According to DFT (LDA), the (110) surface of zinc-blende AlAs (space group F-43m) (10.0 Å film) has an ionization potential of 5.52 eV. As measured, AlAs (F-43m) has an ionisation energy of 6 eV. According to DFT-PBEsol, a neutral tellurium-on-titanium antisite defect in a sheet of TiSTe (with +3% equibiaxial in-plane strain applied to a 36-atom cell) (remark: doubtful) has an ionization potential of 4.99 eV. At the rev-vdW-DF2 level, a freestanding sheet of ReV<sub>3</sub>S<sub>8</sub> shows an ionization potential of 6.20 eV. According to RPBE, the (010) facet of monoclinic Sc<sub>2</sub>YN<sub>3</sub> (space group C2/m, no. 12) (14.8 Å thick film) has an ionization potential of 2.24 eV. At the DFT-PBEsol level, the (010) facet of orthorhombic Zn<sub>2</sub>MgSeTe<sub>2</sub> (space group Imm2, no. 44) (4.3 Å thick film) shows an ionization potential of 5.40 eV. At the DFT (r2SCAN) level, the (0001) facet of quartz-type GeO<sub>2</sub> (7.5 Å thick film) shows an ionization potential of 8.58 eV. At the DFT (LDA) level, the (11-20) facet of alpha-GeTe (16.9 Å thick film) shows an ionization potential of 5.03 eV. At the DFT-PBEsol level, the (11-20) facet of trigonal Al<sub>3</sub>GaN<sub>4</sub> (space group P3m1, no. 156) (7.9 Å thick film) shows an ionization potential of 5.72 eV. According to optB88-vdW, a sheet of ZrAsBr (space group P3m1) (2 layers) (remark: doubtful) has an ionization potential of 4.98 eV. According to PBE0@PBE, the (010) facet of monoclinic TaLaO<sub>4</sub> (space group P2/c, no. 13) (5.7 Å thick film) has an ionization potential of 8.33 eV. At the DFT (LDA) level, a freestanding sheet of monoclinic PtSnSe<sub>4</sub> (space group P2/m, no. 10) (1L) shows an ionization potential of 5.61 eV. According to DFT-PBE, the (010) surface of Cd2Hg3Se2Te3 (space group Cm) (9.2 Å film) has an ionization potential of 5.24 eV. According to DFT (LDA), the (11-20) surface of MgZnTe2 (space group R3m) (4.4 Å film) has an ionization potential of 5.88 eV. At the DFT-PBE level, the (100) facet of orthorhombic SiGeO<sub>4</sub> (space group Cmmm, no. 65) (6.1 Å thick film) shows an ionization potential of 8.18 eV. At the DFT-PBE level, the (100) facet of monoclinic Te<sub>5</sub>Se (space group C2, no. 5) (11.7 Å thick film) shows an ionization potential of 5.12 eV. At the HSE06@PBE level, the (10-10) surface of Cs5RbCl6 (space group P-3m1) (4.2 Å film) shows an ionization potential of 5.92 eV. At the DFT (LDA) level, the (11-20) facet of rhombohedral Al<sub>2</sub>PAs (space group R3m, no. 160) (13.8 Å thick film) shows an ionization potential of 5.53 eV. At the PBE+D3(BJ) level, the (100) surface of GaAl2As3 (space group Imm2) (4.1 Å film) shows an ionization potential of 5.49 eV. At the DFT (LDA) level, the (010) facet of monoclinic ZrHfO<sub>4</sub> (space group P2<sub>1</sub>/c, no. 14) (7.3 Å thick film) shows an ionization potential of 7.62 eV. At the DFT-PBEsol level, the (110) surface of CdPdO2 (space group Pmna) (5.3 Å film) shows an ionization potential of 5.09 eV. At the HSE06@PBE level, the (110) facet of cubic MgTe (space group F-43m, no. 216) (11.5 Å thick film) shows an ionization potential of 6.27 eV. At the r2SCAN+rVV10 level, the (001) facet of monoclinic TaNSe (space group P2<sub>1</sub>/c, no. 14) (5.6 Å thick film) shows an ionization potential of 5.86 eV. At the HSE06@PBE level, the (100) facet of orthorhombic Ga<sub>2</sub>AlPAs<sub>2</sub> (space group Imm2, no. 44) (8.0 Å thick film) shows an ionization potential of 5.62 eV. At the DFT (LDA) level, the (111) surface of C (space group Fd-3m) (6.2 Å film, hydrogen-capped) shows an ionization potential of 4.06 eV.